First-principles data

hydroxyl-terminated α-Al₂O₃(0001) at a bridging OH coverage of 15.3 nm⁻², O atom (in a molecule with no bond to the surface; bonded to H and O; accepting an H bond from O) of intact adsorbed H2O2, 0.73 nm⁻² coverage / r2SCAN ΔSCF on r2SCAN+rVV10 geometries (remark: not checked against measurements) / initial-state contribution to the O 1s core-level shift relative to O bonded to H and O in gaseous H₂O₂ -0.29 eV
bare hexagonal La2O3(0001), surface O atom (bonded to O and 4 La; 2.2 Å below the adsorbate-free surface's top heavy atom) beside reacted F2 (split into 2 × F (on La)), coverage 0.83 per nm² / r2SCAN ΔSCF on r2SCAN+rVV10 geometries (remark: its lab check passed, but had no case like this; the substrate's O line converged slowly; other products may be lower) / ΔBE_initial(O 1s) vs. substrate peak 2.64 eV